Simulation summary

With DFT (PBE), we obtain for In2AlBN4 in Pm a calculated band gap of 0.72 eV.
Calculations on Al2 Ga1 In2 P5 in Imm2 with DFT (PBEsol) yield a hole mass (harmonic mean over directions) of 0.384 m_e.
Calculations on Al5 Rh2 Ru3 in P4/mmm (biaxially strained by -2% in the (100) plane) with DFT (PBEsol) yield a calculated band gap of 0.00 eV.
Calculations on zinc-blende CdS in F-43m (biaxially strained by -1% in the (110) plane) with DFT (PBEsol) yield a lowest optical phonon at the zone centre (negative if imaginary) of 237.2 cm⁻¹.
With PBE+D3, we obtain for MgZnPI in P3m1 (at 4 GPa) a mean electron effective mass of 0.21 m_e.
Calculations on S4 Tl2 Zn1 Zr1 in C2/m (biaxially strained by +2% in the (001) plane) with DFT (PBE) yield a longest distance from Tl to its first shell of neighbours of 3.788 Å and a strain normal to the (001) plane of -2.066 %.
With DFT (PBE), we obtain for TiSi2C3 in I-4m2 (remark: doubtful) a mean electron effective mass of 0.31 m_e.
With DFT-LDA, we obtain for Mn2 O4 Si1 in Fd-3m (remark: not the ground state; doubtful) a density of states within about 0.4 eV of the Fermi level of 0.345 states/eV per atom and a spin polarisation near the Fermi level of 48.08 %.
Calculations on Bi1 Mn1 O2 S1 in P4mm with MACE-MPA-0 (machine-learned potential) (remark: doubtful: it relaxed to a cell whose proportions differ from the given one's by over 8%) yield a bulk modulus of 103 GPa.
Calculations on Ag with WC yield a density of states within about 0.2 eV of the Fermi level of 0.276 states/eV per atom and a mean Fermi velocity of 13.88 10⁵ m/s.
Calculations on an ultrathin sheet of Bi1 Sb1 Se1 Te2 (in-plane uniaxial ε = +3%, ⊥ shortest lattice translation) with PET-OMat-S (machine-learned potential) yield an energy relative to the unstrained cell of 4.327 meV/atom and a uniaxial stress, positive in tension of 1.446 N/m.
With PBE+U, we obtain for SrMnC2O6 in R-3m a volume of 12.7 Å³/atom.
Calculations on rock-salt EuTe with MACE-MPA-0 (machine-learned potential) yield a bulk modulus of 39 GPa. As measured, EuTe (Fm-3m) has a bulk modulus of 40 GPa (298 K).
With DFT (PBE), we obtain for defect chalcopyrite CdGa2Se4 (biaxially strained by -0.5% in the (001) plane) a calculated band gap of 1.33 eV. Experiment gives unstrained CdGa2Se4 (I-4) a band gap of 2.43 eV (single crystal, photoelectric measurements).
Calculations on In8 S1 Se1 Te6 in Cmm2 with DFT (PBE) yield a volume of 32.6 Å³/atom.
With DFT (PBE), we obtain for Ga1 Nb1 O6 Pb2 in P4/mmm (biaxially strained by +1% in the (100) plane) a calculated smallest direct gap of 1.192 eV.
Calculations on Mo2 Ni1 in P-3m1 with EAM (force field) yield a lowest optical phonon at the zone centre (negative if imaginary) of 79.68 cm⁻¹.
With SevenNet-l3i5 (machine-learned potential), we obtain for Mo1 Nb1 Ta1 W5 in R3m (biaxially strained by +1.6% in the (0001) plane) a volume of 16.7 Å³/atom.
With DFT-LDA, we obtain for bcc Fe in Im-3m a net magnetic moment of 1.98 μB/atom. Experimentally, it has a saturation moment per atom of 2.2 μB (bulk).
With DFT (PBEsol), we obtain for As3 Ga2 In2 Sb1 in R3m (uniaxial [0001] strain of +0.75%) a lattice constant a of 4.219 Å, a lattice constant c of 42.05 Å, a density of 5.500 g/cm³, a mean distance to the nearest neighbour of 2.550 Å, a shortest distance from As to its first shell of neighbours of 2.470 Å and a longest distance from As to its first shell of neighbours of 2.624 Å.
With DFT-LDA, we obtain for alpha-WB in I41/amd (biaxially strained by -3% in the (001) plane) a lattice constant a of 3.008 Å, a lattice constant c of 17.26 Å, a density of 16.56 g/cm³, a mean distance to the nearest neighbour of 2.037 Å, a shortest distance from B to its first shell of neighbours of 1.828 Å and a longest distance from B to its first shell of neighbours of 1.828 Å. In the lab, unstrained WB (α, MoB type, I41/amd) shows a = 3.115, c = 16.93 Å. In the lab, unstrained WB (δ, tetragonal, I41/amd) shows a density of 16 g/cm³.
With SCAN, we obtain for Se3 Sn2 Zn1 in P-3m1 (remark: doubtful) a density of states within about 0.2 eV of the Fermi level of 0.048 states/eV per atom.
With r²SCAN+rVV10, we obtain for Mo1 Se8 Sn2 V1 in P2/m (remark: doubtful: it includes the strain energy of another functional's geometry) a formation energy of -0.45 eV/atom.
With PET-OMat-S (machine-learned potential), we obtain for Al1 Ga1 P2 in P-4m2 (-3% biaxial strain in (001), no Poisson relaxation) an energy relative to the unstrained cell of 22.51 meV/atom and a mean in-plane stress, positive in tension of -6.134 GPa.
With PET-OMAD-S (machine-learned potential), we obtain for Bi1 K1 Mg1 in P4/nmm a lowest optical phonon at the zone centre (negative if imaginary) of 51.27 cm⁻¹.
With DFT (PBEsol), we obtain for Ba1 Hf1 O6 Pb1 Zr1 in Pmmm (remark: doubtful) a hole mass (harmonic mean over directions) of 0.555 m_e.
Calculations on In2 O6 Sn1 Zr1 in R32 with DFT (PBE) yield a hole mass (harmonic mean over directions) of 1.858 m_e.
Calculations on Ge1 O4 Sn1 in Cmmm with GW (G0W0@PBE) yield a calculated smallest direct gap of 2.149 eV.
Calculations on Ti2NbC2N in I4mm (-4.5% uniaxial strain along [100], other dimensions held) with DFT (PBEsol) yield a density of states within about 0.2 eV of the Fermi level of 0.317 states/eV per atom, an energy relative to the unstrained cell of 39.72 meV/atom and a uniaxial stress, positive in tension of -28.99 GPa.
Calculations on Bi1 Sb1 Se3 in R3m with PET-OMat-S+D3(BJ) (machine-learned potential) yield a shear modulus (Hill average) of 19.21 GPa, a Young's modulus (Hill average) of 49.48 GPa, an elastic constant C11 of 76.92 GPa, an elastic constant C12 of 24.96 GPa, an elastic constant C13 of 26.27 GPa and an elastic constant C33 of 48.86 GPa.
Calculations on Ag2 Al1 Ga1 O4 in C2/m with rSCAN (remark: without LO-TO splitting) yield a highest zone-center phonon frequency of 606 cm-1.
Calculations on Ga1 N1 (uniaxial [11-20] strain of +1.5%) with RPBE yield a static dielectric constant of 11.4. In experiments on unstrained Ga1 N1 (hexagonal, P63mc), the static permittivity is 9 (298 K).